DFT results

formula, case, theory, e²qQ/h of ²⁷Al [MHz], Voronoi spin population of the atom [electrons]
aluminum nitride, "scandium substitutional on aluminum complexed with interstitial nitrogen, charge 0, spin 1/2, about Cs symmetry, nucleus: Al with 4 N at 1.87 to 1.90 Å, 4.57 Å from the atom with the most spin, mean of 2 alike", r2SCAN on HSE06 geometries, -2.19, 0.002